First-principles data

Compound	Symmetry	System	Method	Remark	Result
an isolated pair of neutral I and Bi atoms	-	lowest electronic state found, positive if the Bi end is positive	scalar-relativistic r²SCAN	-	dipole moment (0.4 Å apart) -1.03 D; dipole moment (0.45 Å apart) -1.06 D; dipole moment (0.5 Å apart) -0.56 D; dipole moment (0.6 Å apart) -0.80 D; dipole moment (0.7 Å apart) 0.61 D; dipole moment (0.8 Å apart) -0.67 D
one Ru atom on free-standing monolayer h-BN with a single B vacancy, at 6% biaxial tension	-	-	HSE06+rVV10 on r²SCAN+rVV10 geometries	not checked against measurements; leaving the opening costs more	barrier to pass through the sheet from where it lands 0.70 eV
Ir(111) (clean surface)	-	C atom (bonded to 3 H and N; one of 4 alike) of intact adsorbed SiMe2(NMe2)2, surface coverage 0.98 nm⁻²	RPBE ΔSCF on r²SCAN+rVV10 geometries	not checked against measurements	core-level C 1s binding-energy shift (relative to C bonded to 3 H and N in gaseous SiMe2(NMe2)2, after adding the adsorbate-free surface's work function) -0.07 eV
Co_Mo in free-standing monolayer 2H-MoS₂	-	-	HSE	-	most stable charge with Fermi level in mid gap 0.00 e; highest stable charge 1 e; lowest stable charge -1 e
monoclinic P21/c Hf₀.₅Zr₀.₅O₂ doped with 6.25% Sn on the cation sites	-	epitaxially strained to the (111) plane of the polar phase at 0% biaxial strain, in its own lowest-energy orientation, single Hf₁₅Zr₁₅Sn₂O₆₄ SQS	r²SCAN+rVV10	the monoclinic phase is strongly distorted	effective coordination number of O 3.2; mean bond length of O 2.121 Å
HCl adsorbed on the α-quartz SiO₂ (0001) surface (9.7 geminal silanols nm⁻²)	-	0.70 intact molecules per nm²	rev-vdW-DF2//r²SCAN+rVV10	the same calculation in r2SCAN+rVV10 missed its lab check	adsorption energy (negative if bound) -0.29 eV
ruthenium aluminide	Pm3̄m	phosphorus interstitial defect, p(P2) = 1 bar, compound formation neglected	r²SCAN	not checked against measurements	log10 of the solubility in P atoms per host atom (100 °C) -30.3; log10 of the solubility in P atoms per host atom (400 °C) -19.0; log10 of the solubility in P atoms per host atom (800 °C) -13.8
monoclinic HfO2	P21/c	Ni on Hf's site, charge +2, spin 1, about C1 symmetry, nucleus: O with 3 Hf at 2.06 to 2.12 Å, 4.67 Å from the atom with the most spin	HSE	a lower, rearranged state exists	isotropic ¹⁷O hyperfine coupling a -6.74 MHz; axial ¹⁷O hyperfine coupling b (A∥ = a + 2b) -7.72 MHz; quadrupole coupling eQVzz/h of ¹⁷O -0.72 MHz; field-gradient asymmetry η 0.88; net spin on the atom (in its Voronoi cell) 0.089 electrons; net s spin on the atom (in its PAW sphere) 0.002 electrons
reaction MoCp(CO)2(NO)(g) + 2 O3(g) → Mo(s) + 3 CO2(g) + HCN(g) + 3 CO(g) + 2 H2(g)	-	-	ωB97M-V with measured sublimation enthalpies	this method missed its lab check	reaction enthalpy at 298 K -16.19 eV
adsorbed CH₃NCH₂ on Hf/N-terminated HfN(100)	-	-	rev-vdW-DF2	this method missed its lab check on binding energies; the program warned about an electronic state	harmonic free energy of adsorption at 10 Pa (200 °C) -0.72 eV; harmonic free energy of adsorption at 10 Pa (300 °C) -0.46 eV; harmonic free energy of adsorption at 10 Pa (400 °C) -0.21 eV
substrate-free 1L 2H-WSe₂ with one S adatom	-	-	rev-vdW-DF2	the same atoms are lower as another defect; not checked against measurements	formation energy when neutral (from α-S) 1.41 eV
amorphous Si₃N₄ substrate covered with NH₂ at 4.3 per nm² and NH at 4.3 per nm²	-	etch step (*N)2SiF2 + HF(g) → (*N)SiF3 + *NH (HF breaking the Si-N back bond, with a neighbouring group of the surface as the proton's relay; once the site has reacted with 1 HF), reacting Si: initial d(Si-F) = 1.59, 1.60 Å, d(Si-N) = 1.72, 1.73 Å, 1.73 Å bond broken, 1.16 nm² supercell	r²SCAN+rVV10	its edge-sharing tetrahedra may be unusually reactive; one patch of a glass that a learned potential made; one site of one small amorphous model; the surface is metastable, as it has a lower form	computed gap of the thin slab with its surface states (with the products adsorbed) 3.86 eV
a-GaZnO (Ga:Zn = 1:5)	-	O atom (neighbours Ga at 1.88 Å (which has 4 O), Zn at 1.98 Å (4 O), Zn at 2.01 Å (5 O); 2.98 Å from the defect) at an O vacancy holding one H (charge +1; as H on metal; the missing O was bonded to 2 Ga and 1 Zn; nearest metals Ga at 1.7 Å, Zn at 1.8 Å, Ga at 3.0 Å, Zn at 3.5 Å and Zn at 3.5 Å)	r²SCAN	not checked against measurements; a learned potential made the glass; includes a lasting rearrangement of the glass; without the cell's charged background, about 0.2 eV higher per unit of positive charge; with the core hole its sign may differ	initial-state O 1s binding-energy shift (relative to its element's mean in the defect-free film) -0.37 eV; initial-state O 1s binding-energy shift (relative to the same atom without the defect) -0.60 eV
elementary step CH₂N* + * → CH₂* + N* on Ni(111)	-	-	r²SCAN+rVV10//rev-vdW-DF2	the same calculation in rev-vdW-DF2 missed its lab check	activation barrier from the adsorbed reactant 1.57 eV
amorphous InGaZnO4 (cooled at 270 K/ps)	-	O atom (bonded to 1 Ga and 1 Zn; to 1 In, 1 Ga and 1 Zn without the defect; 1.47 Å from the defect) at interstitial H (charge -1; as a hydroxyl; nearest metals Ga at 2.2 Å, In at 2.6 Å, In at 2.6 Å, Zn at 2.9 Å and In at 3.4 Å)	r²SCAN	such values missed their lab check; a learned potential made the glass; it may ionize in a larger cell; metals trap two of the electrons, and in HSE06 such forms are almost never as stable as charge +1	quadrupole coupling C_Q of ¹⁷O 4.02 MHz; field-gradient asymmetry η 0.66
polar orthorhombic (Pca21) Hf0.5Zr0.5O2 with Fe on 12.5% of the cation sites and compensating vacancies on 3.12% of the O sites	-	stress-free, one quasi-random Hf14Zr14Fe4O62 cell	GGA-PBEsol	-	mean static permittivity (at fixed strain) 27.2; static permittivity along the long axis a (at fixed strain) 22.4; static permittivity along b (at fixed strain) 27.2; static permittivity along the polar axis c (at fixed strain) 32.1
silyl-transfer reaction SiHCl₃ + SiH₄ → SiH₃SiHCl₂ + HCl in the gas phase	-	-	transition-state theory with Eckart tunneling on ωB97M-V//ωB97X-D3(BJ)	not checked against measurements	log10 of the rate constant in cm³ molecule⁻¹ s⁻¹ (100 °C, high-pressure limit) -48.7; log10 of the rate constant in cm³ molecule⁻¹ s⁻¹ (200 °C, high-pressure limit) -41.0; log10 of the rate constant in cm³ molecule⁻¹ s⁻¹ (300 °C, high-pressure limit) -36.0; log10 of the rate constant in cm³ molecule⁻¹ s⁻¹ (400 °C, high-pressure limit) -32.4
CH3 adsorbed on Al/Ni-terminated NiAl(110)	-	-	detailed balance with unit sticking on RPBE//rev-vdW-DF2	the same calculation in rev-vdW-DF2 missed its lab check on binding energies	log10 of the desorption rate constant in s⁻¹ (200 °C) 5.5; log10 of the desorption rate constant in s⁻¹ (300 °C) 7.4; log10 of the desorption rate constant in s⁻¹ (400 °C) 8.7
a-InGaO (In:Ga = 1:5)	-	Ga atom (neighbours O at 1.85, 1.88, 1.89 and 2.05 Å; nearest metal Ga at 2.71 Å; 1.48 Å from the defect) at an O vacancy (charge +1; the missing O was bonded to 3 Ga; nearest metals Ga at 1.5 Å, Ga at 1.9 Å, Ga at 2.1 Å, Ga at 3.2 Å and Ga at 3.5 Å)	LAK on r²SCAN geometries	a learned potential made the glass; this form is never the stable one in HSE06	net s spin on the atom (in its PAW sphere) 0.017 electrons; net p spin on the atom (in its PAW sphere) 0.021 electrons; net d spin on the atom (in its PAW sphere) 0.014 electrons
interstitial H near the monoclinic HfO₂(001)/amorphous SiO₂ interface	-	in monoclinic HfO₂, 2.3 Å from interface 2, bonded to 1 O in the +1 charge state and to 2 Hf in the -1 charge state	HISS	one site in one model; one charge is only metastable; its depth differs with its charge; the same calculation in HSE06 missed its lab check	transition level above valence band of monoclinic HfO2 (+1/0) 7.20 eV
gas-phase dissociative electron attachment e⁻ + Ni(EtCp)(OH) → Ni(OH) + EtCp⁻	-	-	B2GP-PLYP-D3(BJ)//ωB97X-D3(BJ)	not checked against measurements; spin-contaminated; an electronic state is unsure	thermochemical threshold energy at 0 K 2.07 eV
bare Cu(111) slab	-	reaction HfI4 → HfI4* (between the inhibitors) at a full inhibitor layer of acetylacetone (enol) (bound by Hacac → C5H7O2* + ½ H2; 2.7 per nm²), in-plane cell area 1.48 nm²	r²SCAN+rVV10	not checked against measurements; the inhibitors move aside, over an unknown barrier	reaction energy (from the separated reactants to the adsorbed products) -3.22 eV
gas-phase reaction Zr(NMe2)3(dmp) → Zr(NMe2)3 + dmp	-	dmp: 3-dimethylaminopropyl	ωB97M(2)//PBE0-D3(BJ)	not checked against measurements	bond dissociation enthalpy at 298 K 345.3 kJ/mol
cubic indium oxide	-	copper on the indium site, S₆ In site, q = 0, 2 unpaired spins, 1×10²⁰ defects/cm³	HSE06 (partly with r²SCAN force constants) + T-matrix and Boltzmann transport	the same calculation in r2SCAN missed its lab check; leaves out scattering by the defect's spin or reorientation	mean phonon-defect scattering rate from the mass change alone (0.5 THz) 0.0029 ns⁻¹; mean phonon-defect scattering rate from the mass change alone (1 THz) 0.045 ns⁻¹; mean phonon-defect scattering rate from the mass change alone (1.5 THz) 0.23 ns⁻¹; mean phonon-defect scattering rate from the mass change alone (2 THz) 0.77 ns⁻¹; mean phonon-defect scattering rate from the mass change alone (3 THz) 8.1 ns⁻¹; mean phonon-defect scattering rate from the mass change alone (4 THz) 20 ns⁻¹